Task: estimate the r²SCAN+rVV10 result for NbRb$_{2}$Cl$_{6}$ (I4/mmm).
Answer: density 3.21 g/cm3, signed distance to the hull of all other phases (positive above) -52 meV per atom and E$_{coh}$ 3.82 eV atom⁻¹

Q: What does r²SCAN+rVV10 give for Ir$_{2}$TlTe$_{2}$Cl$_{3}$ (Cmcm)?
A: The formation enthalpy is -0.63 eV atom⁻¹.

Task: estimate the r²SCAN+rVV10 result for CuAgCl$_{4}$ (P$\bar{1}$).
Answer: highest magnetic moment on any atom 0.57 Bohr magnetons, μ$_{0M}$ 0.00 T and energy gain of the FM state over the most stable alternative spin configuration -29 meV per magnetic atom

Q: What does HSE06 hybrid DFT give for MgCaLiSiN$_{3}$ (C2/m)?
A: The computed minimum direct band gap is 4.63 eV.

Q: What does r2SCAN meta-GGA give for TiCa$_{4}$N$_{4}$ (P$\bar{1}$)?
A: The net magnetization is 0.00 μB per atom.

Q: What does r2SCAN meta-GGA give for Cs2Hg3In (R-3m)?
A: The net magnetization is 0.00 μB per atom.

Q: What does r²SCAN+D4 give for SbTeF (Amm2)?
A: The mean atomic volume is 25.9 Å^3/atom.

Q: What does r2SCAN meta-GGA give for VRh$_{2}$Sb (I4/mmm)?
A: The mean atomic volume is 15.2 Å^3/atom.

Task: estimate the HSE06 hybrid DFT result for PtGeSe (Pca21).
Answer: computed minimum direct band gap 1.54 eV

Task: estimate the r2SCAN meta-GGA result for MnMgAs (P4/nmm).
Answer: computed E$_{g}$ 0.00 eV

Q: What does r²SCAN+U give for TaInYb$_{2}$O$_{6}$ (R3)?
A: The formation enthalpy is -3.00 eV atom⁻¹.

Q: What does r²SCAN+rVV10 give for Tl2PrAg3Te4 (Pnma)?
A: The formation enthalpy is -0.59 eV atom⁻¹.

Q: What does r²SCAN+U give for NiAgCsF$_{6}$ (F222)?
A: The density is 4.53 g/cm3.

Task: estimate the GGA-PBE result for Co$_{2}$FeMnAs$_{2}$ (P2$_{1}$/m).
Answer: mean atomic volume 12.6 Å^3/atom

Task: estimate the r2SCAN meta-GGA result for OsTa (P4/mmm).
Answer: net magnetization 0.00 μB per atom

Task: estimate the r²SCAN+U result for MnNiLu$_{2}$O$_{6}$ (R3).
Answer: mean atomic volume 11.0 Å^3/atom

Task: estimate the r²SCAN+D4 result for P$_{2}$O$_{2}$F$_{4}$ (P2$_{1}$/m).
Answer: formation enthalpy -2.42 eV atom⁻¹

Task: estimate the r2SCAN meta-GGA result for Ba2CdUO6 (Fm-3m).
Answer: net magnetization 0.00 μB per atom

Q: What does GGA-PBE give for Heusler GaVRu$_{2}$?
A: The formation enthalpy is -0.45 eV atom⁻¹.

Q: What does r2SCAN meta-GGA give for CaRaGe (Pnma)?
A: The density is 5.35 g/cm3, the signed distance to the hull of all other phases (positive above) is 23 meV per atom and the E$_{coh}$ is 3.10 eV atom⁻¹.

Task: estimate the GGA-PBE result for NiSrSi$_{3}$ (I4mm).
Answer: mean atomic volume 17.3 Å^3/atom

Task: estimate the r²SCAN+rVV10 result for ScTl$_{2}$RbF$_{6}$ (Fm$\bar{3}$m).
Answer: density 5.66 g/cm3, signed distance to the hull of all other phases (positive above) 71 meV per atom and E$_{coh}$ 4.56 eV atom⁻¹

Q: What does r²SCAN+U give for AgVF7 (Cmcm)?
A: The computed E$_{g}$ is 0.98 eV.

Task: estimate the r2SCAN meta-GGA result for ScBN$_{2}$ (I$\bar{4}$2d).
Answer: density 4.05 g/cm3, signed distance to the hull of all other phases (positive above) 500 meV per atom and E$_{coh}$ 6.23 eV atom⁻¹